DFT results

## ZrRuIr6 [P4/mmm]
MACE-MPA-0 (machine-learned potential) results
stiffness matrix element C44: 220.4 GPa
Poisson's ratio (Hill): 0.264
isotropic aggregate VP: 5.501 km s⁻¹
isotropic aggregate VS: 3.113 km s⁻¹
Debye temperature from elastic constants: 417.2 K

## Ti3V2WRh3Ga3 [Imm2]
r²SCAN+D3(BJ) results
density of states N(E) averaged over approximately EF ± 0.4 eV: 0.379 states/eV per atom
spin polarisation in the vicinity of the Fermi level: -46.01 %
maximum local spin moment: 2.484 μ_B
mixing energy relative to TiVRhGa and TiWRhGa in the F-43m structure: -5.252 meV atom⁻¹